Computed values

Compound & Symmetry & System & experiment & Method & Result \\
\hline
Cs$_2$K$_2$HgSb$_2$ & R$\bar{3}$m & - & - & DD-RSH-CAM & calculated smallest direct gap 1.917 eV \\
C$_4$H$_{12}$CdI$_2$N$_4$S$_4$ & Fdd2 & - & - & HSE06+D3(BJ) & calculated smallest direct gap 3.464 eV \\
C5N4 & R3c & - & - & HSE06+D3 & calculated smallest direct gap 7.683 eV \\
GaVO4 & P2/c & - & - & HSE06 hybrid DFT & calculated smallest direct gap 2.815 eV; optical transition energy (median) 6.123 eV \\
GeSn3S7Se & R3m & on the lattice of HfSn3S7Se & - & HSE06 hybrid DFT & calculated smallest direct gap 1.654 eV \\
IF$_5$ & Cmc2$_1$ & pressure: 2 GPa & - & HSE06+D3 & calculated smallest direct gap 6.337 eV \\
SnS$_2$ & R$\bar{3}$m & - & SnS2 (CdI2 type (C6), P-3m1): smallest direct gap 2.88 eV (direct transition, optical absorption) & rev-vdW-DF2 & calculated smallest direct gap 1.473 eV \\
CTe$_2$ & Cmce & - & - & HSE06+D3(BJ) & calculated smallest direct gap 0.916 eV \\
In$_4$GaScN$_6$ & Pmm2 & - & - & HSE06 hybrid DFT & calculated smallest direct gap 1.486 eV \\
CaGaAlSe$_2$TeS & P1 & - & - & evGW@r2SCAN & calculated smallest direct gap 3.857 eV \\
LiCoC$_4$O$_4$ & I$\bar{4}$m2 & - & - & DD-PBE0 & calculated smallest direct gap 5.995 eV \\
HfZrO$_4$ & Pm & - & - & GW (G0W0@PBE) & calculated smallest direct gap 5.384 eV \\